Calculated properties

r²SCAN+rVV10 gives MgY$_{8}$S$_{4}$ (#87) a K$_{0}$ of 64 GPa.
r2SCAN gives CaSe$_{2}$ (#140) a K$_{0}$ of 51 GPa.